Simulation summary

crystal & symmetry & functional & enthalpy of formation [eV per atom] \\
\hline
Ag2TeSeS2 & Cmc21 & r2SCAN+rVV10 & -0.02 \\